First-principles data

Within r²SCAN ΔSCF on r²SCAN+rVV10 geometries, a Cl atom (bonded to Ga of the surface) of reacted Cl2 (split into Cl (on As) and Cl (on Ga)) on bare GaAs(110) (coverage 0.74 per nm²) (remark: not checked against measurements; other products may be lower) is found to have a ΔBE(Cl 2p3/2) vs. Cl bonded to Cl in Cl₂(g) of -5.04 eV, a chlorine 2p3/2 binding energy shift excluding final-state relaxation (measured from Cl bonded to one neighbouring Cl in Cl₂ vapour) of -2.47 eV and a final-state contribution to the Cl 2p3/2 core-level shift relative to Cl bonded to Cl in gas-phase Cl₂ of -2.57 eV.